Simulation summary

## Sc6Sn2O (scandium tin oxide) (P-3m1), neutral H_i center, relative to the pure elements, supercell of 27 atoms
HSE results
remark: doubtful: it includes the strain energy of another functional's geometry
formation enthalpy: -0.64 eV

## TiV2WSi8 (P2), neutral V vacancy (10-fold site), 36-atom cell, from the pure elements
PET-OMAD-S (machine-learned potential) results
formation enthalpy: 3.29 eV

## Sc-Pt-Sn compound ScPt12Sn3 (P4/mmm), neutral Sc_Sn center (site 1 of 2), relative to the pure elements, supercell of 32 atoms
LDA results
remark: doubtful: it includes the strain energy of another functional's geometry
formation enthalpy: -2.67 eV

## In6GaN7 (indium gallium nitride) (Imm2), neutral In_i center, relative to the pure elements, supercell of 28 atoms
r²SCAN results
formation enthalpy: 5.82 eV

## Ti-Sn compound Ti2Sn (I4/mmm), neutral Ti_Sn center, supercell size: 27 atoms, chemical potential limit: Sn-rich
r²SCAN results
formation enthalpy: 1.32 eV

## BaPdTe (P63/mmc), neutral Pd vacancy, 24-atom cell, from the pure elements
SOGGA results
formation enthalpy: 0.26 eV

## Ga2PAs (P1), neutral As_P center (site 2 of 4), relative to the pure elements, supercell of 32 atoms
MACE-MPA-0 (machine-learned potential) results
formation enthalpy: 0.12 eV

## Ca2MgSbBi (Cmc21), neutral Ca-on-Mg antisite, 30-atom cell, from the pure elements
PET-MAD-S 1.6+D3(BJ) (machine-learned potential) results
formation enthalpy: -0.27 eV

## YMnCo4 (F-43m, cubic), neutral antisite yttrium on the manganese sublattice, relative to the pure elements, supercell of 24 atoms
r2SCAN+rVV10 results
formation enthalpy: 0.19 eV

## TaSn2S4Se2 (C2/m), neutral Ta_Sn center, relative to the pure elements, supercell of 27 atoms
r2SCAN+D3(BJ) results
formation enthalpy: -1.57 eV

## Pd-Tl compound Pd13Tl9 (P-3m1), neutral Pd_i center, supercell size: 44 atoms, chemical potential limit: Tl-rich
GGA-PBEsol results
formation enthalpy: 1.28 eV

## Y-Sc-Cu compound YSc2Cu (Cmcm), neutral Cu_Sc center, relative to the pure elements, supercell of 32 atoms
r2SCAN+SOC results
remark: doubtful: it includes the strain energy of another functional's geometry
formation enthalpy: 0.64 eV

## La6CN2O3 (C2/m), neutral La vacancy (next to 3 N and 3 O), 36-atom cell, from the pure elements
PET-MAD-S 1.6 (machine-learned potential) results
formation enthalpy: 2.67 eV

## W-Pd-Sn compound WPd12Sn3 (P4/mmm), neutral W_Sn center (site 2 of 2), relative to the pure elements, supercell of 32 atoms
r2SCAN+SOC results
remark: doubtful: it includes the strain energy of another functional's geometry
formation enthalpy: 2.98 eV

## Y3IrPdAgIn3 (P3), neutral Vac_In center, relative to the pure elements, supercell of 27 atoms
HSE results
remark: doubtful: it includes the strain energy of another functional's geometry
formation enthalpy: 1.32 eV

## SiGe (P1), neutral Si_Ge center (site 4 of 7), supercell size: 28 atoms, chemical potential limit: Si-rich
r²SCAN results
formation enthalpy: 0.03 eV

## La2Pd3Ga4Sn (P-4m2), neutral H interstitial, 30-atom cell, from the pure elements
GGA-PBEsol results
formation enthalpy: -0.20 eV

## Mg-Al-Sn compound Mg14AlSn (Amm2), neutral Al_Mg center (site 2 of 7), relative to the pure elements, supercell of 32 atoms
r2SCAN-L results
remark: doubtful: it includes the strain energy of another functional's geometry
formation enthalpy: 0.20 eV

## In5Ga2P3Sb4 (Cm), neutral Vac_Ga center (site 2 of 2), relative to the pure elements, supercell of 42 atoms
r2SCAN+D3(BJ) results
remark: doubtful
formation enthalpy: 1.78 eV

## Ti-Mo-Pd compound TiMoPd6 (Pmm2), neutral Vac_Pd center (site 3 of 4), relative to the pure elements, supercell of 32 atoms
GGA-PBEsol results
formation enthalpy: 2.14 eV

## Mg-Pt-In compound MgPt2In (I4/mmm), neutral Pt_Mg center, relative to the pure elements, supercell of 32 atoms
OFR2 results
remark: doubtful: it includes the strain energy of another functional's geometry
formation enthalpy: 0.95 eV

## CdHg6Te7 (R3m), neutral Te vacancy (site 2 of 7), 42-atom cell, from the pure elements
LDA results
remark: doubtful: it includes the strain energy of another functional's geometry
formation enthalpy: 1.90 eV

## Sr4GeTeI2 (P2/m), neutral Te_Sr center (next to 2 Ge, 3 I and 1 Te), relative to the pure elements, supercell of 32 atoms
GGA-PBEsol results
formation enthalpy: 0.54 eV

## Ba2CdH6 (barium cadmium hydride) (I4/mmm), neutral Cd_Ba center, relative to the pure elements, supercell of 36 atoms
SevenNet-0 (machine-learned potential) results
formation enthalpy: 1.80 eV